Simulation summary

rev-vdW-DF2 predicts that BiPaCl8 (space group Pnma) has an average volume per atom of 32.4 A^3/atom.
r²SCAN predicts that Tc4Os3Al (space group Pmma, orthorhombic) has an average volume per atom of 14.2 A^3/atom.
r2SCAN+U gives Co2GeO5 (space group P-1) an average volume per atom of 9.6 A^3/atom.
r²SCAN predicts that Rb4NaGeO3(NH)(NH2) (space group C2/c, monoclinic) has an average volume per atom of 16.9 A^3/atom.
r²SCAN gives Sc2TiSi (space group Pbcm, orthorhombic) an average volume per atom of 20.0 A^3/atom.
r²SCAN gives YNiRuIrPdZn (space group Pm, monoclinic) an average volume per atom of 16.5 A^3/atom.
r2SCAN+rVV10 predicts that HgSe2 (space group Pa-3, cubic) has an average volume per atom of 25.4 A^3/atom.
r²SCAN predicts that Ti7Mn8ZnH2 (space group Cmmm, orthorhombic) has an average volume per atom of 13.3 A^3/atom.
r²SCAN predicts that Sr2LaO3 (space group I4/mmm, tetragonal) has an average volume per atom of 17.1 A^3/atom.
r2SCAN+rVV10 predicts that CuTiS2 (space group P6_3/mmc, hexagonal) has an average volume per atom of 15.3 A^3/atom.
r2SCAN+rVV10 gives TlSn2Sb (space group Pmmn, orthorhombic) an average volume per atom of 36.0 A^3/atom.
r²SCAN predicts that Mn3FeSi6 (space group Pcc2, orthorhombic) (no spin) has an average volume per atom of 12.0 A^3/atom.